{"formula": "Sr2MnIF5", "sg": "C2/m", "xc": "DFT (r2SCAN)", "formation energy per atom [eV atom⁻¹]": -3.33}